(010)-oriented Sc3GeTe2 surface (C2/c), thickness t = 12.0 Å by PBEsol -> theoretical bandgap energy 0.00 eV
(001)-oriented HfSn2SiO8 surface (Immm), thickness t = 10.0 Å by r2SCAN+D3(BJ) -> theoretical bandgap energy 2.02 eV
YScPt4Al2 (P-6m2) by HSE03 -> mean density of states in a window of roughly ±0.4 eV centred on EF 0.439 states/eV per atom
pyrochlore gadolinium titanate, vanadium incorporated on the Ti sublattice, 1 in every 8 substituted by PBEsol -> ΔE_sub 2.48 eV
Sc5S2 (C2/c) by r²SCAN -> mean density of states in a window of roughly ±0.4 eV centred on EF 0.907 states/eV per atom
Cu2SnTe3 (Cm), Ru incorporated on the Sn sublattice (RuSn), 1 in every 5 substituted by PBEsol -> mean density of states in a window of roughly ±0.4 eV centred on EF 0.289 states/eV per atom
(100)-oriented Cu2AlBS4 surface (I-4), thickness t = 10.1 Å by HSE06 -> electron affinity χ 4.48 eV
La4PtSeS2 (Imma) by PBEsol -> ΔEf -1.84 eV/atom
Zr2RuGe2 (P4/mbm), neutral vacancy on the Zr sublattice (VZr), pure-element reservoirs, 30-atom supercell by r²SCAN -> formation enthalpy 3.34 eV
scheelite-type calcium molybdate (I41/a) by HSE06 -> ΔEf -2.59 eV/atom; vs measured: formation enthalpy = -1541.4 kJ/mol (single crystal, 298 K)
ZnAl2Se2S2 (P-42m) by PBEsol -> ΔEf -0.89 eV/atom
Ba2LiAg3Ge4 (P-4m2) by PBEsol -> mean density of states in a window of roughly ±0.4 eV centred on EF 0.511 states/eV per atom
Ba2SeTe (Pmmn), S substituting for Se, 1 in 8 by HSE06 -> theoretical width of the largest electronic gap close to EF 2.393 eV, theoretical energy separation between the highest filled and lowest empty states 2.393 eV
NiAl6 (P-1) by MACE-MPA-0 (machine-learned potential) -> atomic volume 15.5 Å3/atom
Pb8S4Se3Te (P-1) by HSE06 -> theoretical width of the largest electronic gap close to EF 0.863 eV, theoretical energy separation between the highest filled and lowest empty states 0.863 eV
PtNi2Al3 (P4/mmm), Pb incorporated on the Al sublattice (PbAl) (14-fold site), 1 in every 12 substituted by HSE06 (remark: doubtful: it includes the strain energy of another functional's geometry) -> ΔE_sub 2.53 eV
Ag4Cu5 (P-1) by PBEsol -> lowest zone-centre optic mode frequency (negative when imaginary) 84.36 cm⁻¹
(001)-oriented filled beta-Mn-type Mo3Pd2N surface, thickness t = 8.5 Å by HSE06 -> E_vac − EF 4.26 eV
Ga4Al4Te3SeS4 (P3m1) by rev-vdW-DF2 (remark: doubtful) -> CBM effective mass 0.19 m₀
TaNi2Te3 (P21/m), two-dimensional (2D) nanosheet, layer count 1 by PBEsol+DMFT -> maximum PM-phase persistent d-shell moment 0.132 Bohr magnetons, largest unscreened (instantaneous) d-shell local moment 0.997 Bohr magnetons, QP mass enhancement 1.267
Y8Ru (P-62m), neutral Y vacancy (13-fold site), 27-atom cell by PBEsol -> mean density of states in a window of roughly ±0.4 eV centred on EF 1.300 states/eV per atom
ordered Ba2.5Sr0.5Mg2 (P4/mmm) by r²SCAN -> mean density of states in a window of roughly ±0.4 eV centred on EF 1.010 states/eV per atom
(11-20)-oriented CoOsF6 surface (R-3), thickness t = 7.8 Å by r2SCAN+rVV10 -> electron affinity χ 6.14 eV
ordered Sn0.375Ge0.625 (P-43m) by revTPSS -> atomic volume 27.5 Å3/atom
SrMgPdSi2 (I-4m2) by LDA (remark: doubtful: it includes the strain energy of another functional's geometry) -> ΔEf -0.62 eV/atom
VNbO4 (I41/a) by r²SCAN -> atomic volume 10.1 Å3/atom
(110)-oriented Zr2AuAg surface (P4/mmm), thickness t = 8.6 Å by r²SCAN -> mean density of states in a window of roughly ±0.2 eV centred on EF 1.147 states/eV per atom
Nb3AlC2N2 (P3m1) by rMS-RPBEl -> mean density of states in a window of roughly ±0.4 eV centred on EF 0.479 states/eV per atom
Pb5SSe2Te2 (Immm), neutral Se-on-Pb antisite (next to 2 S and 4 Te), 30-atom cell by r2SCAN0 -> theoretical width of the largest electronic gap close to EF 1.324 eV, theoretical energy separation between the highest filled and lowest empty states 1.324 eV
Ti3Mo3Al2 (R32), (10-10) surface, 8.1 Å film by HISS -> E_vac − EF 3.93 eV
(100)-oriented RuNi4Al5 surface (C2/m), thickness t = 17.8 Å by r2SCAN+rVV10 -> E_vac − EF 4.45 eV
Ba4PtP, (001) surface slab, thickness ≈ 10 Å, indices referred to the ordered cell, Rh substituted for the outermost Pt by PBEsol -> E_vac − EF 2.36 eV